Computed values

formula  system  functional  remark  stacking energy (enthalpy) relative to AbbA BccB [meV per unit cell]  van der Waals gap (distance between facing atomic planes) [angstrom]
parallel-aligned GaS homobilayer halfway along the AbbA BccB to AbbA CaaC switching pathway  under a normal load of 1 GPa, stacking sequence read from the bottom, uppercase = anion  rev-vdW-DF2  not checked against measurements  21.15  3.076